Calculated properties

When La6P3Se2S (C2/m) is calculated with r2SCAN+rVV10, the Se-site Vzz is -1.02 ×10²¹ V/m², the asymmetry parameter η of the Se EFG tensor is 0.29, the S-site Vzz is -0.35 ×10²¹ V/m², the asymmetry parameter η of the S EFG tensor is 0.62, the absolute value of eQV_zz/h at the sulfur nucleus is 0.592 MHz and the highest pure quadrupole resonance frequency of sulfur is 0.314 MHz.
When Sn₄Mg₄Sr₃ (Immm) is calculated with r2SCAN, the Mg-site Vzz is -0.46 ×10²¹ V/m², the asymmetry parameter η of the Mg EFG tensor is 0.68, the absolute value of eQV_zz/h at the magnesium nucleus is 2.22 MHz and the highest pure quadrupole resonance frequency of magnesium is 0.620 MHz.
When RhAg₂NaCl₈ (P1̄) is calculated with r2SCAN+rVV10, the Na-site Vzz is 0.66 ×10²¹ V/m², the asymmetry parameter η of the Na EFG tensor is 0.79, the absolute value of eQV_zz/h at the sodium nucleus is 1.66 MHz, the highest pure quadrupole resonance frequency of sodium is 0.913 MHz, the Ag-site Vzz is -7.02 ×10²¹ V/m² and the asymmetry parameter η of the Ag EFG tensor is 0.47.
When Ca₃GeBr₈ (R3̄m) is calculated with r2SCAN+rVV10, the Ca-site Vzz is 0.84 ×10²¹ V/m², the asymmetry parameter η of the Ca EFG tensor is 0.01, the absolute value of eQV_zz/h at the calcium nucleus is 0.833 MHz, the highest pure quadrupole resonance frequency of calcium is 0.179 MHz, the Ge-site Vzz is 0.57 ×10²¹ V/m² and the asymmetry parameter η of the Ge EFG tensor is 0.00.